Calculated properties

formula, space group, system, theory, remark, energy of substitution [eV]
NbIr, P4/mmm, "Ag substituting for Nb, 1 in 16", DFT (PBEsol), -, 1.76
orthorhombic La2Pd3TiGe4, "C222, No. 21", "Pt_Pd (5-fold site), on 1 of 9 sublattice sites", r2SCAN+SOC, doubtful: it includes the strain energy of another functional's geometry, -0.43
Nb3Ru, Fm-3m, "Hf substituting for Nb (next to 8 Nb), 1 in 24", r2SCAN meta-GGA, -, 0.61
tetragonal Ta5W3, "P4/mmm, No. 123", "Sc_Ta (site 3 of 3), on 1 of 20 sublattice sites", BEEF-vdW, -, 1.21
Mg3Ag4Al, I4/mmm, "Ca substituting for Mg (14-fold site), 1 in 15", DFT (PBEsol), -, 0.38
Ta2Ni2GeSi, Pmc21, "Al substituting for Si, 1 in 4", r2SCAN+SOC, doubtful: it includes the strain energy of another functional's geometry, 1.05
Pb7Se2Te5, P-1, "Sb substituting for Pb (site 1 of 4), 1 in 14", r2SCAN+SOC, doubtful: it includes the strain energy of another functional's geometry, 1.11
cubic SrTiO3, Pm-3m, "Se substituting for O, 1 in 24", MACE-MPA-0 (machine-learned potential), doubtful: the cell's symmetry or starting geometry may have kept it from a lower structure, 5.96
orthorhombic TaPd2, "Immm, No. 71", "Au_Pd, on 1 of 18 sublattice sites", PET-OMat-S (machine-learned potential), -, 0.39
cubic V2MoFe, "Fm-3m, No. 225", "Ru_Fe, on 1 of 8 sublattice sites", vdW-DF2, doubtful: it includes the strain energy of another functional's geometry, -0.36
CrCo5As, P4/mmm, "Rh substituting for Co (12-fold site), 1 in 20", MACE-MPA-0 (machine-learned potential), -, -0.08
orthorhombic BeCdSe2, "Pmc2_1, No. 26", "As_Se (site 1 of 2), on 1 of 16 sublattice sites", HSE06 hybrid DFT, -, 2.65
Pb6S2Se3Te, Pm, "Ag substituting for Pb (site 5 of 6), 1 in 12", HSE06 hybrid DFT, doubtful: it includes the strain energy of another functional's geometry, 1.68
In6P2As3Sb, P1, "Si substituting for P (site 1 of 2), 1 in 4", DFT (PBEsol), -, 1.26
SrScPO, Pmc21, "N substituting for O, 1 in 8", r2SCAN meta-GGA, -, 4.88
triclinic SnSi6C2Ge5, "P1, No. 1", "P_Ge (site 1 of 5), on 1 of 10 sublattice sites", DFT (PBEsol), -, -0.07
Cr3Si-type Mo3Pt, -, "As_Pt, on 1 of 8 sublattice sites", HSE06 hybrid DFT, -, -0.39
tetragonal YSc2Al, "P4mm, No. 99", "In_Al, on 1 of 8 sublattice sites", r2SCAN meta-GGA, -, -0.19
Mo2GaC MAX phase, P63/mmc, "Si substituting for Ga, 1 in 8", AM05, doubtful: it includes the strain energy of another functional's geometry, -0.10
orthorhombic Ti5Si2Bi, "Fmmm, No. 69", "As_Si, on 1 of 8 sublattice sites", PET-OMat-S (machine-learned potential), -, -0.35
tetragonal CaCu2Zn2, "I4/mmm, No. 139", "Ag_Zn, on 1 of 10 sublattice sites", WC, doubtful: it includes the strain energy of another functional's geometry, 0.25
NbMoAlC, P63mc, "Cr substituting for Mo, 1 in 8", r2SCAN meta-GGA, -, 0.55
rhombohedral Ti2VMo2, "R-3m, No. 166", "Ta_Ti, on 1 of 14 sublattice sites", DFT (PBEsol), -, 0.05
rhombohedral V2CrGaO6, "R3, No. 146", "Ni_V (site 1 of 2), on 1 of 8 sublattice sites", DFT (PBEsol), -, 2.86